compound; case; method; remark; ⁷¹Ga quadrupolar coupling constant C_Q [MHz]
a-InGaZnO4 at a low density of 4.75 g/cm³; "Ga atom (bonded to 4 O; 3.48 Å from the defect) at an O vacancy holding one H (charge -1; as H on metal; the missing O was bonded to 1 In, 2 Ga and 1 Zn; nearest metals Ga at 1.9 Å, Ga at 2.2 Å, In at 2.3 Å, Ga at 2.9 Å and Zn at 3.0 Å)"; LAK on r2SCAN geometries; "such values missed their lab check; a learned potential made the glass; metals trap two of the electrons, and in HSE06 such forms are almost never as stable as charge +1; the sign means little, as η is near 1"; 11.8